DFT results

Calculations on intermetallic Rb2HgBi [Cmcm, #63] with r2SCAN meta-GGA yield a density of states within about 0.2 eV of the Fermi energy of 0.530 states/eV per atom. Calculations on Rb3AgTe (rubidium silver telluride) [P63/m, #176] (lattice fixed to that of Cs3AgTe) with revTPSS (remark: doubtful) yield a density of states within about 0.2 eV of the Fermi energy of 0.451 states/eV per atom. With DFT-LDA, we obtain for Nb2TiMo [Fm-3m] a density of states within about 0.2 eV of the Fermi energy of 1.512 states/eV per atom and an average vF of 4.352 10⁵ m/s. With optB88-vdW, we obtain for intermetallic CaAgIn2 [R3m, #160] a density of states within about 0.2 eV of the Fermi energy of 0.416 states/eV per atom and an average vF of 7.206 10⁵ m/s.